Simulation summary

We ran r²SCAN on Au4Bi2O5 (Pnna) and found that its shear modulus of elasticity is 20 GPa and its Young's modulus is 53 GPa.
When SrCaC2O6 (Pmc21) is calculated with r2SCAN+rVV10, the bulk modulus B0 is 80 GPa.
When ordered V3Sn0.5Si0.5 (Pm-3) is calculated with r²SCAN (remark: the magnetic order is undecided), the magnetic moment per atom is 0.17 Bohr magnetons per atom.
We ran r²SCAN on AlTc (P4/mmm) and found that its magnetic moment per atom is 0.00 Bohr magnetons per atom.